Q: What does DFT (LDA) give for SnCdPbTe3 (Imm2, no. 44) (remark: doubtful: it includes the strain energy of another functional's geometry)?
A: The formation energy is -0.28 eV per atom.

Task: estimate the PET-OMAD-S+D3(BJ) (machine-learned potential) result for PtSnZrS6 (P3m1, no. 156) (remark: doubtful: it relaxed to a cell whose proportions differ from the given one's by over 8%).
Answer: formation energy -0.94 eV per atom

Task: estimate the DFT-r2SCAN result for Rb2H2SSe (Pm, no. 6).
Answer: formation energy -0.87 eV per atom

Task: estimate the DFT-r2SCAN result for InYGe2O7 (C2, no. 5).
Answer: formation energy -2.34 eV per atom

Q: What does SevenNet-l3i5 (machine-learned potential) give for CuAl2Ta (P4/mmm, no. 123)?
A: The formation energy is -0.26 eV per atom.

Q: What does SevenNet-0 (machine-learned potential) give for TiHf2Ba3O9 (P-3m1, no. 164)?
A: The formation energy is -3.32 eV per atom.

Q: What does DFT-HSE06 give for BaSr2Ti3O9 (P4/mmm)?
A: The formation energy is -3.26 eV per atom.

Task: estimate the DFT-HSE06 result for InGa4P2As3 (R3m).
Answer: formation energy -0.44 eV per atom

Task: estimate the SCAN result for Ga2InZr (I-4m2, no. 119).
Answer: formation energy -0.50 eV per atom

Task: estimate the optB88-vdW result for PtSrO3 (Cmcm, no. 63).
Answer: formation energy -1.87 eV per atom

Task: estimate the TM result for NiAsS (Pmn2_1, no. 31).
Answer: formation energy -0.37 eV per atom

Q: What does LAK give for Pt3Ta (Pm-3m, no. 221)?
A: The formation energy is -0.53 eV per atom.

Q: What does BEEF-vdW give for Al2GaBAs4 (Pmm2, no. 25)?
A: The formation energy is -0.21 eV per atom.

Task: estimate the MACE-MPA-0 (machine-learned potential) result for In2MgSr (Fm-3m, no. 225).
Answer: formation energy -0.28 eV per atom

Task: estimate the DFT-PBEsol result for Hf4AlN4 (I4/m, no. 87).
Answer: formation energy -1.43 eV per atom

Task: estimate the vdW-DF3-opt1 result for PdMoTa4 (P4/mmm, no. 123) (remark: doubtful: it includes the strain energy of another functional's geometry).
Answer: formation energy -0.13 eV per atom